the gas-phase dissociative ionization e⁻ + LaCp2 → LaCp⁺ + Cp + 2 e⁻ / B2GP-PLYP-D3(BJ)//ωB97X-D3(BJ) (remark: not checked against measurements) / 0 K thermochemical threshold energy: 9.26 eV
gas-phase dissociative ionization e⁻ + Hf(NH2)2(NMe2)2 → Hf(NH2)2(NMe2)⁺ + NMe2 + 2 e⁻ / PBE0-D3(BJ)//ωB97X-D3(BJ) (remark: not checked against measurements) / 0 K thermochemical threshold energy: 9.47 eV
the gas-phase dissociative ionization e⁻ + BF3(OMe2) → BF3⁺ + Me2O + 2 e⁻ / ωB97M-V//ωB97X-D3(BJ) (remark: not checked against measurements; unsure, as CCSD(T) disagrees) / 0 K thermochemical threshold energy: 15.82 eV
the gas-phase dissociative ionization e⁻ + GeMeCl3 → GeMeCl2⁺ + Cl + 2 e⁻ / B2GP-PLYP-D3(BJ)//ωB97X-D3(BJ) (remark: not checked against measurements) / 0 K thermochemical threshold energy: 11.64 eV
dissociative electron capture by gaseous NH2I to give NH2⁻ and atomic iodine / B2GP-PLYP-D3(BJ)//ωB97X-D3(BJ) (remark: not checked against measurements) / 0 K thermochemical threshold energy: 1.08 eV
gas-phase dissociative electron attachment e⁻ + Si(NMe2)3(OH) → Si(NMe2)3⁻ + OH / r²SCAN-D4//ωB97X-D3(BJ) (remark: not checked against measurements) / 0 K thermochemical threshold energy: 4.57 eV
dissociative electron capture by gaseous CHF3 to give CHF2⁻ and atomic fluorine / r²SCAN-D4//ωB97X-D3(BJ) (remark: not checked against measurements) / 0 K thermochemical threshold energy: 4.80 eV
gas-phase dissociative ionization e⁻ + Ru(CO)2(PMe3) → Ru(CO)2 + PMe3⁺ + 2 e⁻ / B2GP-PLYP-D3(BJ)//ωB97X-D3(BJ) (remark: not checked against measurements) / 0 K thermochemical threshold energy: 9.83 eV
gas-phase DI process e⁻ + AlF(OH) → 2e⁻ + AlF⁺ + OH / ωB97M-V//ωB97X-D3(BJ) (remark: not checked against measurements) / 0 K thermochemical threshold energy: 12.84 eV
the gas-phase dissociative ionization e⁻ + B(OH)3 → B(OH)2⁺ + OH + 2 e⁻ / PBE0-D3(BJ)//ωB97X-D3(BJ) (remark: not checked against measurements) / 0 K thermochemical threshold energy: 12.96 eV
dissociative electron capture by gaseous CCl3I to give CCl2I⁻ and atomic chlorine / r²SCAN-D4//ωB97X-D3(BJ) (remark: not checked against measurements) / 0 K thermochemical threshold energy: 0.56 eV
ionizing collision of an electron with a free HfOI molecule producing HfI + O⁺ + 2e / ωB97M-V//ωB97X-D3(BJ) (remark: not checked against measurements) / 0 K thermochemical threshold energy: 21.26 eV
ionizing collision of an electron with a free HfCl4(CO) molecule producing HfCl3(CO) + Cl⁺ + 2e / PBE0-D3(BJ)//ωB97X-D3(BJ) (remark: not checked against measurements) / 0 K thermochemical threshold energy: 17.44 eV
gas-phase dissociative electron attachment e⁻ + InCpMe2 → InCpMe⁻ (rearranged) + CH3 / r²SCAN-D4//ωB97X-D3(BJ) (remark: not checked against measurements) / 0 K thermochemical threshold energy: 0.54 eV
the gas-phase dissociative electron attachment e⁻ + Y(tBu)Cl2 → Y(tBu)Cl + Cl⁻ / PBE0-D3(BJ)//ωB97X-D3(BJ) (remark: not checked against measurements) / 0 K thermochemical threshold energy: 1.79 eV
gas-phase dissociative ionization e⁻ + MgH(iPr) → MgH⁺ + iPr + 2 e⁻ / r²SCAN-D4//ωB97X-D3(BJ) (remark: not checked against measurements) / 0 K thermochemical threshold energy: 8.91 eV
gas-phase ion-pair formation e⁻ + Si(OH)(OEt)2 → Si(OEt)2⁺ + OH⁻ + e⁻ / PBE0-D3(BJ)//ωB97X-D3(BJ) (remark: not checked against measurements) / 0 K thermochemical threshold energy: 9.97 eV
gas-phase electron–CBr2I2 collision process yielding the CBrI2⁺ fragment ion, a neutral Br atom and 2 free electrons / B2GP-PLYP-D3(BJ)//ωB97X-D3(BJ) (remark: this method's mean absolute error is over its lab check's limit) / 0 K thermochemical threshold energy: 9.68 eV
gas-phase dissociative ionization e⁻ + GeMe3(CH2Ph) → GeMe3 + CH2Ph⁺ + 2 e⁻ / r²SCAN-D4//ωB97X-D3(BJ) (remark: not checked against measurements) / 0 K thermochemical threshold energy: 10.03 eV
gas-phase dissociative electron attachment e⁻ + SiMe3(CH2tBu) → SiMe2(CH2tBu) + CH3⁻ / B2GP-PLYP-D3(BJ)//ωB97X-D3(BJ) (remark: not checked against measurements) / 0 K thermochemical threshold energy: 3.83 eV
gas-phase dissociative electron attachment e⁻ + Mo(O)Me → MoMe + O⁻ / CCSD(T)//ωB97X-D3(BJ) (remark: not checked against measurements; some of this molecule's thresholds have a large triples correction) / 0 K thermochemical threshold energy: 4.77 eV
gas-phase DI process e⁻ + Si(SiH3)Cl2 → 2e⁻ + SiCl2⁺ + SiH3 / r²SCAN-D4//ωB97X-D3(BJ) (remark: not checked against measurements) / 0 K thermochemical threshold energy: 11.01 eV
gas-phase dissociative ionization e⁻ + AlCl2(NEtMe) → AlCl2⁺ + NEtMe + 2 e⁻ / B2GP-PLYP-D3(BJ)//ωB97X-D3(BJ) (remark: not checked against measurements) / 0 K thermochemical threshold energy: 11.80 eV
electron-impact dissociative attachment of GeOCl gas forming GeCl and O⁻ / r²SCAN-D4//ωB97X-D3(BJ) (remark: not checked against measurements) / 0 K thermochemical threshold energy: 2.80 eV
CF2⁻ + CHF2 fragmentation channel in DEA to gaseous CHF2CF2, parent molecule: 1,1,2,2-tetrafluoroethyl radical / PBE0-D3(BJ)//ωB97X-D3(BJ) (remark: not checked against measurements) / 0 K thermochemical threshold energy: 2.18 eV
electron-induced heterolytic cleavage CaCl2 → CaCl⁺ + Cl⁻ in the gas phase / B2GP-PLYP-D3(BJ)//ωB97X-D3(BJ) (remark: not checked against measurements) / 0 K thermochemical threshold energy: 7.34 eV
gas-phase ion-pair formation e⁻ + Ge(OH)(acac) → Ge(OH)⁺ + acac⁻ + e⁻, acac: acetylacetonato / B2GP-PLYP-D3(BJ)//ωB97X-D3(BJ) (remark: not checked against measurements) / 0 K thermochemical threshold energy: 8.21 eV
gas-phase dissociative ionization e⁻ + OtBu → tBu + O⁺ + 2 e⁻, parent molecule: tert-butoxyl radical / CCSD(T)//ωB97X-D3(BJ) (remark: not checked against measurements) / 0 K thermochemical threshold energy: 17.40 eV
the gas-phase ion-pair formation e⁻ + Zn(acac) → Zn⁺ + acac⁻ + e⁻, acac: acetylacetonato / PBE0-D3(BJ)//ωB97X-D3(BJ) (remark: not checked against measurements) / 0 K thermochemical threshold energy: 8.32 eV
electron-impact dissociative attachment of ZrH4 gas forming ZrH3 and H⁻ / ωB97M-V//ωB97X-D3(BJ) (remark: not checked against measurements) / 0 K thermochemical threshold energy: 2.31 eV
gas-phase reaction e + Mo(OAc)3 → Mo(OAc)2 + OAc⁺ + 2e with rearrangement of the cation / ωB97M-V//ωB97X-D3(BJ) (remark: not checked against measurements) / 0 K thermochemical threshold energy: 11.89 eV
gas-phase DI process e⁻ + BCl3(AsH3) → 2e⁻ + BCl3⁺ + AsH3 / r²SCAN-D4//ωB97X-D3(BJ) (remark: not checked against measurements) / 0 K thermochemical threshold energy: 11.07 eV